crystal, space group, case, method, result
CrVP2O8F2, P-1, "neutral O vacancy (site 1 of 4), 28-atom cell", r²SCAN0, theoretical HOMO-LUMO gap 3.615 eV; net spin magnetization integrated over the cell 8 μB; largest on-site spin moment 2.564 μB
monoclinic CdGa₄Bi₄S, "Cm, No. 8", "mercury-for-gallium substitution (HgGa) (site 4 of 4), 1 in 12", BLYP, theoretical HOMO-LUMO gap 0.000 eV
Ga6AlN3P4, R3m, "neutral N vacancy (site 2 of 3), 56-atom cell", DFT-HSE06, theoretical HOMO-LUMO gap 0.000 eV
monoclinic ordered Ga₀.₂₅Al₀.₇₅N, "Cc, No. 9", "neutral missing aluminum atom (VAl) (site 2 of 3), 32-atom cell", HSEsol, theoretical HOMO-LUMO gap 1.393 eV; net spin magnetization integrated over the cell 1 μB; largest on-site spin moment 0.556 μB